{"compound": "Cu2ZnSnSe4", "space_group": "I-42m", "method": "HSE06 with spin–orbit coupling", "undoped conductivity over relaxation time (a, 300 K) [×10¹⁸ per Ω m s]": 1.7e-05, "undoped conductivity over relaxation time (a, 600 K) [×10¹⁸ per Ω m s]": 0.013, "undoped conductivity over relaxation time (a, 900 K) [×10¹⁸ per Ω m s]": 0.15, "undoped conductivity over relaxation time (c, 300 K) [×10¹⁸ per Ω m s]": 1.7e-05, "undoped conductivity over relaxation time (c, 600 K) [×10¹⁸ per Ω m s]": 0.013, "undoped conductivity over relaxation time (c, 900 K) [×10¹⁸ per Ω m s]": 0.15}
{"compound": "beta-hafnium nitride iodide", "method": "HSE06 with spin–orbit coupling", "undoped conductivity over relaxation time (a, 600 K) [×10¹⁸ per Ω m s]": 3.6e-05, "undoped conductivity over relaxation time (c, 600 K) [×10¹⁸ per Ω m s]": 3.2e-06}
{"compound": "Ti2Pd3Al", "space_group": "P2/m", "method": "r2SCAN", "energy of formation [eV per atom]": -0.68}
{"compound": "Fm-3m NbN(100) on Ia-3 In2O3(100)", "method": "r²SCAN+rVV10 with HSE06 band edges", "remark": "this method failed a lab check: a barrier's change between two metals on one substrate", "electron barrier [eV]": -0.32, "hole barrier [eV]": 2.92}
{"compound": "WMoS4", "space_group": "P-3m1", "method": "HSE06 with spin–orbit coupling", "undoped Seebeck coefficient (600 K) [μV/K]": -199}
{"compound": "Ni5Cu2Zn2", "space_group": "P-1", "method": "r²SCAN with spin–orbit coupling", "magnetic anisotropy energy [meV per magnetic atom]": 0.036}
{"compound": "Sr2Nb2O7", "space_group": "Cmc21", "method": "r2SCAN", "electron polaron mass [m_e]": 4.0}
{"compound": "Nb4Mo3Ir", "space_group": "Pmmm", "system": "iridium-193 Mössbauer spectra", "method": "r2SCAN", "quadrupole splitting (Ir) [mm/s]": 3.62, "field gradient Vzz (Ir) [×10²¹ V/m²]": 23.3, "field gradient's asymmetry (Ir)": 0.23}
{"compound": "glassy As7S73Te20", "method": "r²SCAN+rVV10", "formation energy [eV/atom]": 0.065}
{"compound": "Ba4Ir6O19", "space_group": "I23", "method": "r2SCAN", "rms displacement along one axis at 298 K (Ba) [Å]": 0.091, "rms displacement along one axis at 298 K (Ir) [Å]": 0.057, "rms displacement along one axis at 298 K (O) [Å]": 0.084}
{"compound": "Ti3NiIr2Al3", "space_group": "P-62m", "system": "193Ir Mössbauer spectrum", "method": "r2SCAN", "quadrupole splitting (Ir) [mm/s]": 4.31, "field gradient Vzz (Ir) [×10²¹ V/m²]": 27.9, "field gradient's asymmetry (Ir)": 0.00}
{"compound": "V4CSe5", "space_group": "C2/m", "method": "r²SCAN with spin–orbit coupling", "magnetic anisotropy constant [MJ/m³]": 0.14, "magnetic anisotropy energy [meV per magnetic atom]": 0.079}
{"compound": "Fr3BiF7", "space_group": "Cm", "method": "r2SCAN", "energy of formation [eV per atom]": -2.63}
{"compound": "MnInO3 (indium manganite)", "space_group": "P-1", "method": "r²SCAN with spin–orbit coupling", "orbital moments (spins along [−0.80 1 −0.52], Mn) [μB]": -0.022, "orbital moments (spins along [−0.26 −0.01 1], Mn) [μB]": -0.003}
{"compound": "PaS3", "space_group": "P21/m", "method": "r²SCAN+rVV10 shifted to the HSE06 gap", "direct absorption at 589 nm [per μm]": 12, "efficiency of an ideal solar cell 0.5 μm thick by direct absorption [%]": 23.4}
{"compound": "Mn2SiB2", "space_group": "Cmmm", "method": "r²SCAN with spin–orbit coupling", "magnetic anisotropy constant [MJ/m³]": 0.13, "magnetic anisotropy energy [meV per magnetic atom]": 0.018}
{"compound": "Al4Sb3As", "space_group": "P-43m", "system": "Al vacancy, in the growth that favours it most", "method": "r²SCAN+rVV10 with HSE06 band edges", "formation energy with Fermi level at valence band top (charge +1) [eV]": 2.62, "formation energy with Fermi level at valence band top (charge -1) [eV]": 3.00, "formation energy with Fermi level at valence band top (charge -2) [eV]": 3.82, "formation energy with Fermi level at valence band top (charge -3) [eV]": 5.08}
{"compound": "Ba3Ir4Sn4", "space_group": "I-43m", "system": "iridium-193 Mössbauer spectra", "method": "r2SCAN", "quadrupole splitting (Ir) [mm/s]": -0.31, "field gradient Vzz (Ir) [×10²¹ V/m²]": -2.00, "field gradient's asymmetry (Ir)": 0.00}
{"compound": "pseudobrookite magnesium dititanate", "system": "neodymium on the magnesium site (NdMg), in the growth that favours it most", "method": "r²SCAN with HSE06 band edges", "remark": "further charges may be stable", "formation energy with Fermi level in mid gap [eV]": 0.55}
{"compound": "HoOsB4", "space_group": "Pbam", "system": "189Os Mössbauer spectrum", "method": "r2SCAN", "quadrupole coupling (Os) [mm/s]": 4.87, "field gradient Vzz (Os) [×10²¹ V/m²]": 6.84, "field gradient's asymmetry (Os)": 0.54}
{"compound": "Ca4LuO(BO3)3 (lutetium calcium oxyborate)", "space_group": "Cm", "system": "at 300 K", "method": "r2SCAN", "lattice thermal conductivity within one 100 nm grain (a) [W/(m K)]": 1.5}
{"compound": "Sr2PtZn3Al4", "space_group": "P-4m2", "method": "r2SCAN", "universal anisotropy index": 0.49}
{"compound": "FeNi6Rh", "space_group": "P-6m2", "method": "r²SCAN with spin–orbit coupling", "orbital moments (spins along c, Fe) [μB]": 0.057, "orbital moments (spins along c, Rh) [μB]": 0.068, "orbital moments (spins along a, Fe) [μB]": 0.057, "orbital moments (spins along a, Rh) [μB]": 0.072}
{"compound": "K3Sr(PO4)2", "space_group": "C2/m", "method": "r²SCAN shifted to the HSE06 gap", "refractive index at 589 nm": 1.38}